Computed values

GAM predicts that a (100)-oriented ordered Mg0.4Zn0.6S surface [I-4m2] (slab thickness = 7.7 Å) (remark: doubtful: it includes the strain energy of another functional's geometry) has a surface energy per unit area of 0.5 J/m2.
r2SCAN+D3(BJ) gives a (100)-oriented SbScTe surface [I4/mmm] (slab thickness = 10.3 Å) a work function φ of 4.6 eV.